Simulation summary

- Sn₂FeBa₃O₉ (P3̄m1, #164), at 2.5 GPa: sX-LDA largest single-site spin moment (m_max) 4.456 Bohr magnetons
- Cd4HgS4Te (Imm2): DFT (PBEsol) lattice constant a 4.249 angstrom, lattice parameter b 4.249 angstrom, c 29.53 angstrom, mass density 5.644 g/cm³, average distance from each atom to its closest neighbor 2.565 angstrom
- SnSc₂BaO₆ (P4/mmm, #123): MS-PBEl mean atomic volume 14.1 Å³ per atom
- Ta3Cr5 (P4/mmm): r2SCAN meta-GGA N(E) within ~0.2 eV of E_F 0.596 states/eV per atom